formula & space group & case & method & remark & electron work function [eV] \\
\hline
InNb4C2P (11-20) surface & #187 & thickness t = 8.0 Å & r2SCAN & - & 3.78 \\
In2AuPd8 (110) surface & #12 & thickness t = 7.7 Å & vdW-DF-cx & - & 4.58 \\
Bi2S2Se & - & neutral point defect V(Bi) in a sheet, 35-atom supercell & HSE06 & doubtful & 6.79 \\
SnIn8 (001) surface & #139 & thickness t = 7.5 Å & r2SCAN & - & 4.03 \\